Simulation summary

BEEF-vdW predicts that Ag5Se4 in I4/m has a mean density of states in a window of roughly ±0.2 eV centred on EF of 0.493 states/eV per atom.

DFT (PBEsol) predicts that WCo2Pt in Cmcm has a mean density of states in a window of roughly ±0.4 eV centred on EF of 0.912 states/eV per atom and a ΔE_mix vs. P63/mmc WCo3 and P63/mmc WPt3 of -34.09 meV/atom.

PET-OMat-S (machine-learned potential) predicts that InNiO3 in R3c has a C44 of 52.02 GPa, a ν (Hill average) of 0.320, a polycrystalline longitudinal elastic wave velocity vl of 5.529 km s⁻¹, a transverse elastic wave velocity in the polycrystal of 2.847 km s⁻¹ and a Debye temperature from elastic constants of 424.0 K.

MACE-MPA-0 (machine-learned potential) predicts that the Cr_{Mn} defect in Nb6MnAl in Pm-3 (1-in-4 replacement) has a substitutional energy of 0.4 eV.

r2SCAN+rVV10 predicts that the neutral v_{Ni} defect in Sr2NiGe2 in C2/m (simulation box of 30 atoms) has a mean density of states in a window of roughly ±0.4 eV centred on EF of 0.549 states/eV per atom.

SevenNet-0 (machine-learned potential) predicts that the Au_{Pd} defect in ScPtPdNi in Pmmm (1-in-8 replacement) has a substitutional energy of 0.3 eV.

DFT (PBEsol) gives the neutral v_{P} defect (next to 4 S) in LaTl2P2S7 in C2/m (supercell size: 24 atoms, reference: pure elements) a formation energy E_f of 3.1 eV.

HSE12s gives a sheet of ordered InTe0.5Se0.5 in P-3m1 (2L) a calculated electronic band gap of 1.6 eV.

r2SCAN50 gives Al2Ti2GeO9 in C2/m a calculated widest gap in the density of states around EF of 7.599 eV and a calculated HOMO-LUMO energy gap ΔEHL of 7.599 eV.

rev-vdW-DF2 predicts that Bi3Sb5O4S8 in Imm2 (remark: doubtful: the gap is so narrow that the bands may be inverted) has a conduction-band effective mass of 0.26 mₑ.

r2SCAN meta-GGA predicts that Pd6S in P-31c has a mean density of states in a window of roughly ±0.4 eV centred on EF of 0.585 states/eV per atom.

DSH gives the neutral v_{O} defect (site 1 of 3) in Mg4Zn3O7 in R3 (simulation box of 28 atoms) a calculated widest gap in the density of states around EF of 4.479 eV and a calculated HOMO-LUMO energy gap ΔEHL of 4.479 eV.

HSE06 hybrid DFT gives the (100) surface of Hf2Nb3TiC6 in C2/m (9.5 Å film) (remark: doubtful) a mean density of states in a window of roughly ±0.2 eV centred on EF of 0.355 states/eV per atom.

PET-OMAD-S (machine-learned potential) predicts that LaCu2P2 in P-3m1 (remark: without LO-TO splitting) has a maximum zone-center phonon frequency (no LO-TO splitting) of 344 cm^-1.

HSE06 hybrid DFT predicts that the Co_{Si} defect in hexagonal WSi2 in P6_222 (1-in-18 replacement) has a calculated HOMO-LUMO energy gap ΔEHL of 0.000 eV.

vdW-DF3-opt1 gives PtPd2Ag3 in P-3m1 (remark: doubtful: it includes the strain energy of another functional's geometry) a formation energy of 0.0 eV/atom.